First-principles data

When an ordered monolayer of the thiol C6H5F9S (R-SH → RS* + ½ H2, R = 1H,1H,2H,2H-perfluorohexyl) on bare Co(0001) surface is calculated with BEEF-vdW on rev-vdW-DF2 geometries (remark: this kind of calculation missed its lab check), the packing density with the lowest energy per molecule among 2.72, 3.17 and 3.81 is 3.81 molecules/nm². We ran RPBE-D3//r²SCAN+rVV10 on trisilylamine adsorbed on bare wurtzite ZnO(10-10) (coverage 0.75 per nm², reacted: split into Si3NH7 (on O) and 2 × H (on Zn), 2 Si-H bonds opened) (remark: not checked against measurements; other products may be lower) and found that its reactive adsorption energy from the gas (negative if exothermic) is -3.45 eV. We ran DFT-r2SCAN on an O atom (bonded to 1 In and 2 Zn; 2.79 Å from the defect) at interstitial H (charge -1; as H on metal; nearest metals Ga at 1.6 Å, In at 2.2 Å, Zn at 2.6 Å, Zn at 2.7 Å and Ga at 3.6 Å) in non-crystalline In–Ga–Zn oxide with [In]:[Ga]:[Zn] = 1:1:2 (remark: such values missed their lab check; a learned potential made the glass; usually not the lowest form at this charge; includes a lasting rearrangement of the glass) and found that its ¹⁷O quadrupolar coupling constant C_Q is 4.62 MHz and its ηQ is 0.53. We ran optB88-vdW on rev-vdW-DF2 geometries on an ordered monolayer of the carboxylic acid C12H25NO2 (R-COOH → RCOO* + ½ H2, R = 11-aminoundecyl) on bare Au(111) surface (grafting density 4.58 molecules/nm², 1 per simulation cell) (remark: this kind of calculation missed its lab check; such changes were mostly too negative; noisy by about 0.05 eV; without the herringbone reconstruction) and found that its change in work function after coating (Δφ) is -0.81 eV. When Li on Ga's site next to interstitial Li in wurtzite GaN [P63mc] (charge +1, spin 1, about Cs symmetry, nucleus: Ga with 4 N at 1.92 to 1.94 Å, 1.94 Å from the atom with the most spin, mean of 2 alike) is calculated with DD-PBE0 on HSE06 geometries (remark: the isotropic part lacks core polarization), the ⁶⁹Ga isotropic hyperfine coupling is -50.4 MHz and the ⁶⁹Ga anisotropic hyperfine parameter b (A∥ = a + 2b) is 0.90 MHz. We ran optB88-vdW on rev-vdW-DF2 geometries on an ordered monolayer of the phosphonic acid C18H39O3P (R-PO(OH)2 → RPO3* + H2, R = octadecyl) on bare Ag(111) surface (remark: this kind of calculation missed its lab check) and found that its packing density with the lowest energy per molecule among 3.47, 3.97 and 4.63 is 3.47 molecules/nm². When the gas-phase ligand exchange MoH(O)2Cl + SiH4 → MoH2(O)2 + SiH3Cl is calculated with r²SCAN-D4//ωB97X-D3(BJ) (remark: not checked against measurements), the activation enthalpy at 298 K relative to the separated reactants on the singlet surface is 78.9 kJ/mol. We ran LAK on r²SCAN geometries on an O atom (of a hydroxyl; neighbours In at 2.11 Å (which has 5 O), In at 2.28 Å (5 O), In at 2.36 Å (5 O); H at 1.009 Å; 1.01 Å from the defect) at an O vacancy holding two H (charge +2; as one H on metal and a hydroxyl; the missing O was bonded to 3 In; nearest metals In at 1.9 Å, In at 2.3 Å, In at 2.7 Å, Zn at 3.3 Å and Zn at 3.4 Å) in amorphous oxide of In and Zn in the atomic ratio 1:1 (remark: such values missed their lab check; a learned potential made the glass; includes a lasting rearrangement of the glass; the sign means little, as η is near 1) and found that its ¹⁷O quadrupolar coupling constant C_Q is -3.97 MHz and its ηQ is 0.98. When the Se knock-on in tungsten diselenide (WSe2) (2H phase, one run with a 51.4 eV PKA bonded to 3 W atoms, 150-atom cell at 0 K, r2SCAN+rVV10 lattice constants, PKA launched ~3° off [10-10] and 65° from the vector to a bonded neighbour, aimed 1.5 Å wide of the W atom 3.9 Å in front) is calculated with PBEsol on r²SCAN geometries (remark: not checked against measurements), the E_stored (relaxed defect configuration) is 7.03 eV. We ran r²SCAN-D4//ωB97X-D3(BJ) on the exchange reaction SiCl(CH2CH3)2(CH3)(g) + Zn(C2H5)2(g) → SiCl(CH2CH3)3(g) + Zn(C2H5)(CH3)(g) (remark: not checked against measurements; a lower saddle may exist) and found that its activation enthalpy at 298 K relative to the separated reactants on the singlet surface is 167.0 kJ/mol. We ran RPBE//rev-vdW-DF2 on Co(tmeda)Cl2(ads) + SiH3(ads) → Co(tmeda)Cl(ads) + SiH3Cl(ads) on CoSi2(110) with mixed Co/Si termination (tmeda: tetramethylethylenediamine) (remark: only an estimate, as no saddle converged; further bonds break past the saddle) and found that its energy barrier measured from the isolated adsorbed reactants is 0.44 eV. When ZrCl4 on clean amorphous Al2O3 (intact molecule, surface coverage 0.90 nm^-2) is calculated with rev-vdW-DF2//r²SCAN+rVV10 (remark: not checked against measurements; one small patch, and a learned potential made the glass; at best metastable, as a reacted form is lower in r2SCAN+rVV10), the adsorption energy, defined as E(adsorbate/surface) − E(surface) − E(free adsorbate) is -2.76 eV. We ran DFT-HSE06 on the V_O–La_Hf complex in hafnium silicate (HfSiO4) [#141] (charge 0, spin 1/2, about Cs symmetry, nucleus: O with 1 Si at 1.62 Å and 2 Hf at 2.13 to 2.29 Å, 1.62 Å from the atom with the most spin, mean of 2 alike) (remark: this charge is never the stable one) and found that its l = 1 component of the spin population in the atom's PAW sphere is 0.046 electrons. When the point defect W_Hf in hafnium oxide (HfO2) [#29] (charge +1, spin 1/2, about C1 symmetry, nucleus: Hf with 7 O at 2.03 to 2.26 Å, 3.48 Å from the atom with the most spin) is calculated with r²SCAN on HSE06 geometries (remark: hardly checked against measurements for such a metal; the electron may be partly the host's own; the isotropic part lacks core polarization), the isotropic component of the ¹⁷⁷Hf hyperfine tensor is 8.83 MHz and the axial part (A∥ − A_iso)/2 of the ¹⁷⁷Hf hyperfine tensor is 0.36 MHz. When the reaction Mo((CH3)3CN)2(N(CH3)2)2(NH3)* → Mo((CH3)3CN)2(N(CH3)2)2(NH2)* + H* on Mo/N-terminated β-Mo2N(001) is calculated with harmonic transition-state theory on optB88-vdW//rev-vdW-DF2 (remark: the same calculation in rev-vdW-DF2 missed its lab check on barriers; the program warned about an electronic state; a much lower path may exist), the log₁₀ of the forward rate constant kf (s⁻¹) at 200 °C is -10.2, the log₁₀ of the forward rate constant kf (s⁻¹) at 300 °C is -6.0 and the log₁₀ of the forward rate constant kf (s⁻¹) at 400 °C is -3.0. When an O atom (bonded to 2 Ga and 1 Zn at 1.84 to 1.96 Å) (the higher in coupling of 2 such) in amorphous oxide of Ga and Zn in the atomic ratio 2:1 (non-defective cell, melt-quench realization 8) is calculated with HSE06 on r²SCAN geometries (remark: such values missed their lab check; a learned potential made the glass), the ¹⁷O quadrupolar coupling constant C_Q is 5.77 MHz. We ran optB88-vdW//rev-vdW-DF2 on the reaction Pt(cod)* + O* → Pt(cyclo[CH2CH2CHCHCH2CHCHCH])* + OH* on Pt(111) (cod: 1,5-cyclooctadiene) (remark: the same calculation in rev-vdW-DF2 missed its lab check) and found that its energy barrier measured from the isolated adsorbed reactants is 1.32 eV. We ran HSE06 on r²SCAN+rVV10 geometries on aluminum-doped zinc blende Zn0.67Mg0.33O, 8.33% of cation sites, with vacancy compensation on 4.17% of cation sites (stress-free, Zn26Mg16Al4O48 SQS supercell, one configuration) (remark: this method missed its lab check) and found that its theoretical bandgap (counting any defect levels) is 2.95 eV. We ran r²SCAN + Landauer transport on Zn at the Σ7 (321)[-111] symmetric tilt grain boundary in bcc Mo (substituting for Mo, 1.08 solute atoms per nm²) (remark: this method missed its lab check on pure metals' clean boundaries; may not be converged) and found that its excess specific resistance relative to the clean boundary is 0.096 fΩ m², its ASR (area-specific resistance) is 0.862 fΩ m², its mean electron reflectance is 50.7 % and its Landauer–Büttiker conductance per unit area is 0.5878 ×10¹⁵ S/m². We ran DFT-r2SCAN on an In atom (neighbours O at 2.07, 2.08, 2.13, 2.14 and 2.25 Å; nearest metal Ga at 3.16 Å) in non-crystalline In–Ga–Zn oxide with [In]:[Ga]:[Zn] = 4:1:1 (non-defective cell, melt-quench realization 6) (remark: not checked against measurements; a learned potential made the glass) and found that its ΔEB(In 1s, initial state) with respect to the pristine-film In average is 0.06 eV. We ran DD-PBE0 on HSE06 geometries on C on N's site next to a vacancy of N in h-BN [P63/mmc] (at the measured lattice, charge +1, spin 1/2, about Cs symmetry, nucleus: N with 3 B at 1.44 to 1.45 Å, 2.58 Å from the atom with the most spin) and found that its ¹⁴N Fermi contact hyperfine constant is 0.70 MHz, its axial part b of the ¹⁴N hyperfine interaction (A∥ = a_iso + 2b) is 1.29 MHz, its ¹⁴N quadrupole coupling constant e²qQ/h is -0.20 MHz and its spin density integrated over the atom's Voronoi cell is 0.024 electrons. When the exchange reaction ScBr3(g) + SiH2Cl2(g) → ScHBr2(g) + SiHBrCl2(g) is calculated with ωB97X-D3(BJ), the entropy change of the reaction at 298 K and 1 bar is 19.8 J/(mol K) and the change in zero-point energy on reaction is -7.3 kJ/mol. When solid Co(hfac)2(H2O)2 (molecular crystal in the C2/c structure, primitive cell of 2 formula units) is calculated with rev-vdW-DF2 (remark: this method missed its lab check on differences between like compounds; the crystal has an imaginary mode; this functional's sublimation energies depend on the pseudopotentials), the static sublimation energy without vibrational contributions is 164.9 kJ/mol, the ΔH_sub(298 K) is 158.7 kJ/mol, the static sublimation energy without molecular relaxation is 203.7 kJ/mol and the ΔE_relax (isolated molecule, crystal geometry → optimized geometry) is -38.8 kJ/mol. When the point defect P_O in rutile tin dioxide [#136] (charge state +3, off-site P (interstitial–vacancy-like), free-carrier scattering neglected, defect concentration 1×10²⁰ cm⁻³) is calculated with PBEsol (partly with r²SCAN force constants) + T-matrix and Boltzmann transport (remark: the same calculation in r2SCAN missed its lab check on dopants that give free carriers; the defect's scattering is probably a little low), the ⟨τph-def⁻¹⟩ at 1.5 THz (IFC perturbation only) is 63 ns⁻¹, the ⟨τph-def⁻¹⟩ at 2 THz (IFC perturbation only) is 210 ns⁻¹, the ⟨τph-def⁻¹⟩ at 3 THz (IFC perturbation only) is 160 ns⁻¹, the ⟨τph-def⁻¹⟩ at 4 THz (IFC perturbation only) is 190 ns⁻¹, the ⟨τph-def⁻¹⟩ at 6 THz (IFC perturbation only) is 170 ns⁻¹ and the ⟨τph-def⁻¹⟩ at 8 THz (IFC perturbation only) is 190 ns⁻¹. When the gas-phase protolysis Ni(CH2CHCH2)Cp + CH3SH → Ni(CH2CHCH2)(CH3S) + CpH is calculated with ωB97X-D3(BJ), the d(Ni–S) of the new bond in the first product is 2.11 Å, the MBO of the newly formed Ni–S bond in product 1 is 0.85, the Hirshfeld partial charge on the Ni atom of the first product is 0.08 e, the length of the new hydrogen–carbon bond in the second reaction product is 1.11 Å and the H–C Mayer bond order in the second product (new bond) is 0.92. When a Hf atom (bonded to 6 O at 2.01 to 2.31 Å and 1 F at 2.08 Å; bonded to the added F; 2.7 Å into the orthorhombic Hf0.5Zr0.5O2 from the electrode's outer plane that the polarization points towards) at F on O's site (3.8 Å into the orthorhombic Hf0.5Zr0.5O2 from the electrode's outer plane that the polarization points towards) in a stack of orthorhombic Hf0.5Zr0.5O2 thin film between (111)-oriented TiN electrodes, with 5.6 additional oxygen atoms per square nanometer is calculated with PBEsol ΔSCF on r²SCAN geometries (remark: atoms' shifts narrowly missed their lab check; one small model of the interface; the oxide has a head-to-head domain wall; a final state screened by an electron from the metal, up to 1 eV under the poorly screened one; the oxide's binding energies are probably too high), the Hf 4f binding energy relative to gas-phase HfF4 (solid referenced to the Fermi level, gas to the vacuum level) is -8.18 eV. When interstitial F (2.0 Å into the amorphous Al2O3 from the electrode's outer plane; nearest its centre are F at 0.0 Å, Al at 1.7 Å and Ta at 2.2 Å) in a stack of TaN(001)–amorphous Al2O3–TaN(001) junction with O added at an areal density of 4.8 nm⁻² is calculated with PBEsol on r²SCAN geometries (remark: atoms' shifts narrowly missed their lab check; one small model of the interface; the stack has a lower, rebuilt form), the mean initial-state O 1s core-level shift (CLS) in binding energy due to the defect for 2 atoms at 2.8 Å from its centre is 0.10 eV, the initial-state contribution to the defect-induced N 1s binding-energy shift of an atom 2.9 Å from the defect's center is -0.03 eV, the initial-state contribution to the defect-induced O 1s binding-energy shift of an atom 3.0 Å from the defect's center is -0.11 eV, the initial-state contribution to the defect-induced Al 2p binding-energy shift of an atom 3.0 Å from the defect's center is 0.00 eV, the initial-state contribution to the defect-induced Ta 4f binding-energy shift of an atom 3.1 Å from the defect's center is -0.11 eV and the initial-state contribution to the defect-induced O 1s binding-energy shift of an atom 3.4 Å from the defect's center is 0.01 eV. We ran HSE06 on r²SCAN geometries on a Ga atom (bonded to 4 O at 1.84 to 1.90 Å) in amorphous In-Ga-Zn oxide (In:Ga:Zn = 1:3:6) (defect-free, quenched sample 8) (remark: such values missed their lab check; a learned potential made the glass) and found that its ⁷¹Ga quadrupole coupling C_Q (eQV_zz/h) is 21.1 MHz. We ran HSE06+D3(BJ) on a Se vacancy near the interface of amorphous Al2O3 on monolayer WSe2 (1.6 Å into the monolayer WSe2 from interface 1) (remark: one site in one model; one charge is only metastable; includes a wider rearrangement of the stack; this method missed its lab check) and found that its Et − EV (-1/-2, ML WSe2) is 1.86 eV. We ran HSE06 on r²SCAN+rVV10 geometries on 4 layers of GaS stacked AbbA CaaC AbbA BaaB (anion sites in capitals) (stacking listed bottom to top, anions in uppercase) (remark: not checked against measurements) and found that its theoretical bandgap is 2.55 eV. We ran PBEsol on HSE06 geometries on the O_As–B_Ga complex in zinc-blende gallium arsenide (charge 0, spin 1/2, about C3v symmetry, nucleus: O with 3 Ga at 1.99 Å, part of the defect, 3.58 Å from the atom with the most spin) (remark: this charge is never the stable one) and found that its ¹⁷O isotropic hyperfine coupling constant is -69.5 MHz, its anisotropic ¹⁷O hyperfine coupling constant b (A∥ = a + 2b) is -0.76 MHz, its electric quadrupole interaction constant eQV_zz/h of O-17 is 7.16 MHz and its spin density integrated over the atom's Voronoi cell is 0.034 electrons. We ran r²SCAN ΔSCF on r²SCAN+rVV10 geometries on a C atom (in C5H7O; bonded to 2 C, and to 3 Ti of the surface) of reacted acetylacetone (enol) (split into C5H7O (on Ti), O (on Ti) and H (on Ti)) on clean Ti(0001) surface (areal coverage of 0.84 per square nanometer) (remark: not checked against measurements; other products may be lower) and found that its core-level C 1s binding-energy shift (relative to C bonded to O and 2 C in gaseous Hacac, 1.25, 1.43 and 1.50 Å from its heavy neighbours, after adding the adsorbate-free surface's work function) is -4.74 eV, its initial-state part of the C 1s shift (relative to C bonded to O and 2 C in gaseous Hacac, 1.25, 1.43 and 1.50 Å from its heavy neighbours, after adding the adsorbate-free surface's work function) is -1.01 eV and its final-state (screening) part of the C 1s shift (relative to C bonded to O and 2 C in gaseous Hacac, 1.25, 1.43 and 1.50 Å from its heavy neighbours, after adding the adsorbate-free surface's work function) is -3.73 eV.